Calculated properties

Q: What does PET-OMAD-S (machine-learned potential) give for PtCuSn₂ [P3̄m1, No. 164] (+0.8% biaxial strain in the (0001) plane)?
A: The strain energy Es is 1.340 meV/atom and the average in-plane stress (tensile positive) is 1.357 GPa.

Task: estimate the PET-MAD-S 1.6 (machine-learned potential) result for MgZn₅O₆ [P3m1, No. 156] (+3% uniaxial strain along [1-100], other dimensions held).
Answer: strain energy Es 6.767 meV/atom and axial stress under uniaxial loading (tensile positive) 6.059 GPa

Q: What does r2SCAN give for copper zinc tin sulfide [I4̄, No. 82] (+2% biaxial strain in the (001) plane)?
A: The strain energy Es is 3.893 meV/atom and the average in-plane stress (tensile positive) is 1.619 GPa.

Q: What does CHGNet 0.3.0+D3(BJ) (machine-learned potential) give for PbZnI₄ [P3m1, No. 156] (+2.4% biaxial strain in the (0001) plane)?
A: The strain energy Es is 3.934 meV/atom and the average in-plane stress (tensile positive) is 0.776 GPa.